Simulation summary

YCuOSe (space group P4/nmm)
functional: N12
bulk elastic modulus: 86 GPa

Rh$_2$Ni (space group Immm)
functional: PBEsol
bulk elastic modulus: 274 GPa

Y$_3$LuZn$_2$In$_2$ (space group I4mm)
functional: SevenNet-l3i5 (machine-learned potential)
remark: doubtful: it relaxed to a cell whose proportions differ from the given one's by over 8%
bulk elastic modulus: 60 GPa

WMo6 (space group R-3m)
functional: PET-OMat-S (machine-learned potential)
bulk elastic modulus: 254 GPa

ScInN2 (space group I41/amd)
functional: PBEsol
bulk elastic modulus: 194 GPa

HgZnSeS (space group Cc)
functional: PBEsol
bulk elastic modulus: 63 GPa

Na$_2$HfF$_6$ (space group P$\bar{6}$2m)
functional: PBEsol
bulk elastic modulus: 65 GPa

SrBePH (space group P3m1)
functional: PET-OMAD-S (machine-learned potential)
bulk elastic modulus: 65 GPa